DFT results

r2SCAN gives Gd4Rb3CsS8 (R-3m) (at the lattice parameters of CsRb3Gd4Se8) a magnetic moment per atom of 1.75 Bohr magnetons per atom.
PBEsol predicts that Pd2EuSrAs2 (Imm2) has a magnetic moment per atom of 1.09 Bohr magnetons per atom.
HSE06 gives Ho2CN2O2 (P-3m1) (at a pressure of 20 GPa) a magnetic moment per atom of 1.14 Bohr magnetons per atom.
rMS-RPBEl gives AlMn3Ta2 (P4/mmm) (ε_biax = -1.2% in the (110) plane) a magnetic moment per atom of 0.28 Bohr magnetons per atom.
LDA+U gives VMgF6 (Fm-3m) a magnetic moment per atom of 0.12 Bohr magnetons per atom.
HSE06 predicts that Ag6Au2Mn (P-1) (+2% uniaxial deformation along [100]) has a magnetic moment per atom of 0.51 Bohr magnetons per atom.
PBEsol+SOC predicts that Ni9CrSc2 (P4/mmm) (ε = +1.5% along [001], all other strain components zero) has a magnetic moment per atom of 0.07 Bohr magnetons per atom.
PBE0 predicts that NaMnO2 (P-1) (on the lattice of AgMnO2) has a magnetic moment per atom of 0.00 Bohr magnetons per atom.
r2SCAN predicts that γ′-Co3Ti (ε_biax = -1.5% in the (110) plane) (remark: doubtful) has a magnetic moment per atom of 0.70 Bohr magnetons per atom.
r2SCAN gives In2Co2Pd3 (C2/m) (ε_biax = +3% in the (100) plane) a magnetic moment per atom of 0.57 Bohr magnetons per atom.
PBEsol predicts that Ta2Cr2AlC3 (P63/mmc) (+0.5% biaxial strain in the (0001) plane) has a magnetic moment per atom of 0.22 Bohr magnetons per atom.
PBEsol gives Co3FeV2 (C2) (ε_biax = +4.5% in the (001) plane) a magnetic moment per atom of 0.59 Bohr magnetons per atom.